[r2SCAN+rVV10//rev-vdW-DF2] reaction MoH2Cp2* → MoH2(cyclo[CCHCHCHCH])(Cp)* + H* on Mo(110) precovered with 4.6 NH per nm², cell cross-section 1.75 nm^2 (remark: the same calculation in rev-vdW-DF2 missed its lab check on clean surfaces' barriers): activation barrier from the adsorbed reactant = 1.19 eV, energy of the transition state relative to the gas-phase reactant = -3.01 eV
[RPBE//rev-vdW-DF2] splitting of surface-bound RuO(acac) into RuO* and acac* at Ru(101̄5), acac: acetylacetonate: activation barrier from the adsorbed reactant = 0.78 eV